- Hf4Ba5S13 [I4/mmm, no. 139], Pb_Ba (site 2 of 3), 1 out of 10: r2SCAN+rVV10 substitutional energy 4.84 eV
- W3Mo2S7Se3 [Cm], sheet, 2 layers: DFT (r2SCAN) (remark: doubtful) valence band maximum below the vacuum level 4.88 eV
- A15 Mo3Si [Pm-3n], Au substituting for Si, 1 in 8: BLYP DOS within ~0.4 eV of E_F 0.500 states/eV per atom
- orthorhombic Cu2GeSe3 [Imm2], Mo substituting for Cu, 25% Mo: hybrid DFT (HSE06) DOS within ~0.4 eV of E_F 0.210 states/eV per atom
- Rb2SeCl6 [Fm-3m, no. 225]: DFT-PBEsol calculated largest E_g near the Fermi energy 2.442 eV, calculated HOMO-LUMO gap 2.442 eV
- Sn4SbAs2 [I-42m, no. 121]: PET-OMat-S (machine-learned potential) (remark: without LO-TO splitting) maximum zone-center phonon frequency (no LO-TO splitting) 183 cm-1
- Ag2NaCl3 [I4/mmm, no. 139], Se_Cl (next to 5 Ag and 1 Na), 1 out of 15: DFT (r2SCAN) calculated largest E_g near the Fermi energy 1.724 eV, calculated HOMO-LUMO gap 0.000 eV
- (11-20)-oriented LaCsTe2 surface [R-3m, no. 166], 14.1 Å thin film: DFT-PBEsol electron affinity 2.70 eV
- (100)-oriented Cu2BeBr4 surface [I-42m, no. 121], 5.6 Å thin film: SCAN+rVV10 electron affinity 3.00 eV
- KNaBeGeCl6 [R3]: DFT-PBEsol (remark: doubtful) mean atomic volume 27.1 Å3/atom
- (10-10)-oriented SnNiLa3 surface [P63/mmc, no. 194], 6.4 Å thin film: r2SCAN+rVV10 work function Φ 3.16 eV
- ZnZr2O [Cmcm, no. 63]: hybrid DFT (HSE06) calculated VBM–CBM gap 0.00 eV